DFT-r2SCAN gives orthorhombic Zr6AlCrO2 (Amm2) a longest distance from Zr to its first shell of neighbours of 2.368 Å.
GW (G0W0@PBEsol) predicts that demicheleite-(Br) (bismuth thiobromide) has a theoretical band gap of 2.68 eV. Measurements on it find a band gap of 1.88 eV (SbSI type).
DFT-HSE06 predicts that rhombohedral Mn3NiS6 (R-3) (remark: doubtful) has a largest spin moment on one atom of 4.234 μB.
optPBE-vdW predicts that orthorhombic InAl4AsSb4 (Imm2) has a hole mass (harmonic mean over directions) of 0.157 m_e.
DFT-PBEsol gives orthorhombic barium metatitanate (+1.5% shear strain between [010] and [100]) a theoretical smallest direct gap of 2.435 eV. When unstrained BaTiO3 (P4mm) is measured, the smallest direct gap is 3.05 eV (298 K, optical absorption).
HSE06+D3 gives XeF4 (I4/m) (+1.5% shear strain between [001] and [110]) a theoretical smallest direct gap of 5.393 eV, an energy relative to the unstrained cell of 0.274 meV/atom and a shear stress of 0.032 GPa.
DFT-PBEsol gives InGa2Al2P5 (I-4m2) (-4.5% biaxial strain in the (001) plane) an energy relative to the unstrained cell of 36.52 meV/atom and a mean in-plane stress, positive in tension of -6.385 GPa.
LAK predicts that rhombohedral Sc2SbPO6 (R3m) (remark: doubtful: it includes the strain energy of another functional's geometry) has a formation energy of -2.73 eV/atom.
LAK predicts that tetragonal Ag2UF8 (I4/mmm) (remark: doubtful) has a mean electron effective mass of 4.83 m_e.
DFT-PBEsol gives WAu4 (I4/m) (-1% uniaxial strain along [100]) an energy relative to the unstrained cell of 0.384 meV/atom and a uniaxial stress, positive in tension of -0.691 GPa.
r²SCAN+rVV10 predicts that orthorhombic CdSnSSe (Pmm2) (at 8 GPa) has a volume of 20.9 Å³/atom.
DFT-HSE06 predicts that orthorhombic NaB6C (Amm2) (+2% biaxial strain in the (001) plane) has a theoretical band gap of 2.32 eV.